First-principles data

MS0 gives the (100) surface of LiAuS2 (space group C2/m) (6.7 Å film) an ionization potential of 6.4 eV.
LDA predicts that the (001) face of dibarium trisilicate (Ba2Si3O8) (space group P2_1/c, #14) (13.9 Å thick film) has an ionization potential of 3.6 eV.
vdW-DF3-opt2 predicts that the (001) surface of BiInO3 (space group Pnma) (11.2 Å film) has an ionization potential of 5.3 eV.
LDA gives neutral antisite Se on the Te sublattice (3-fold site) in a sheet of Te2Se (supercell size: 48 atoms) (remark: doubtful) an ionization potential of 5.9 eV.